At the PBEsol ΔSCF on r²SCAN+rVV10 geometries level, an N atom (in C6H17N3Sn; bonded to 2 C and Sn; accepting an H bond from O; one of 3 alike) of the adsorbed product of the step O-Sn(NMe2)3* + H → O-Sn(NMe2)2(NMeCH2)* + H2 (earlier: Sn(NMe2)4 binds at O-H and loses NMe2 as HNMe2) on α-cristobalite SiO2(101) with 4.9 single silanols per nm² (coverage 0.61 per nm²) (remark: its lab check passed, but had no case like this; the product may have lower forms; less sure, as electrons probably drifted into a level that the hole pulls down) shows a core-level N 1s binding energy (from the vacuum level of the adsorbate-free surface, calibrated to one measured line) of 404.46 eV. At the r²SCAN ΔSCF on r²SCAN+rVV10 geometries level, a surface N atom (bonded to H and Si, and to Si of the adsorbate; donating an H bond to N; 0.1 Å below the adsorbate-free surface's top heavy atom) beside the adsorbed product of the step N-H* + SiCl4 → N-SiCl3* + HCl on β-Si3N4(0001) (6.0 NH2/nm², 6.0 NH/nm²) (adsorbed at a surface density of 0.67 × 10¹⁴ per cm²) (remark: its lab check passed, but had no case like this; the product may have lower forms) shows a core-level N 1s binding energy (from the vacuum level of the adsorbate-free surface, calibrated to one measured line) of 401.68 eV, a core-level N 1s binding-energy shift (relative to the substrate's own line) of 1.26 eV, an initial-state part of the N 1s shift (relative to the substrate's own line) of 0.87 eV and a final-state (screening) part of the N 1s shift (relative to the substrate's own line) of 0.39 eV. According to RPBE ΔSCF on r²SCAN+rVV10 geometries, an N atom (in NH2; bonded to 2 H, and to 2 Ru of the surface) of the adsorbed product of the step NH3 → NH2* + H* (NH3 dissociates at a bond to H) on Ru(0001)-(2×2) with 0.25 ML of O in hcp sites (adsorbed at a surface density of 0.99 × 10¹⁴ per cm²) (remark: the product may have lower forms) has a core-level N 1s binding energy (from the Fermi level, calibrated to one measured line) of 398.02 eV. According to PBEsol ΔSCF on r²SCAN+rVV10 geometries, an N atom (in C3H3N2; bonded to 2 C, and to 2 Mo of the surface) of reacted imidazole (split into C3H3N2 (on Mo) and H (on Mo)) on Mo(110), with half a layer of O in threefold hollows (2×1) (coverage 0.89 per nm²) (remark: its lab check passed, but had no case like this; other products may be lower) has a core-level N 1s binding energy (from the Fermi level, calibrated to one measured line) of 399.23 eV. At the HSE06 ΔSCF on r²SCAN+rVV10 geometries level, a surface N atom (bonded to 3 H and Al; donating 2 H bonds to F, donating 2 H bonds to N; level with the adsorbate-free surface's top heavy atom) beside reacted hexafluorobutadiene (split into C4HF5 (with H from the slab, on N) and F (with no bond to the surface)) on (0001) face of AlN with three quarters of its outermost aluminum atoms bound to NH2 and the remainder to NH3 (adsorbed at a surface density of 1.00 × 10¹⁴ per cm²) (remark: its lab check passed, but had no case like this; the slab has an unscreened polarization field; the slab's own field lowers the top's lines by roughly 0.55 eV against the substrate's; other products may be lower) shows a core-level N 1s binding energy (from the vacuum level of the adsorbate-free surface, calibrated to one measured line) of 402.51 eV and a core-level N 1s binding-energy shift (relative to the substrate's own line) of 1.75 eV. According to PBEsol ΔSCF on r²SCAN+rVV10 geometries, an N atom (bonded to 2 H and C, and to Ti of the surface) of intact adsorbed aniline on bare TiN(100) (coverage 0.86 per nm²) (remark: its lab check passed, but had no case like this) has a core-level N 1s binding energy (from the Fermi level, calibrated to one measured line) of 401.12 eV and a core-level N 1s binding-energy shift (relative to the substrate's own line) of 3.68 eV.